Simulation summary

Calculations on hydrogen at an interstitial site (H_i) in LaMgSn2 (space group I-42m) with DFT (r2SCAN) yield a H–host binding energy for a single guest atom of -0.27 eV, a partial atomic volume of a single added H atom of 4.3 Å³ and a change in total magnetic moment of the cell on adding one H atom of 0.00 μ_B.